## Ba2CuO3 (space group Immm, orthorhombic), Bi dopant on a Cu site (Bi_Cu), substituted fraction x = 1/5
r2SCAN+D4 results
remark: doubtful: the average over energy may be far from the value at the Fermi level itself, and can even change the other way
density of states within about 0.4 eV of the Fermi level: 0.141 states/eV per atom